r²SCAN+rVV10 predicts that the reaction In(CH3)3(g) → In(CH3)2* + CH3* (dissociative adsorption; In(CH3)2 goes to the Si rest atom and CH3 to the Si adatom) at an adatom and the nearest rest atom (bare Si and bare Si) on clean Si(111)-(2×2) adatom reconstruction (1.54 nm² cell) has a length of the new In-Si bond in the product of 2.59 Å and a length of the new C-Si bond in the product of 1.88 Å.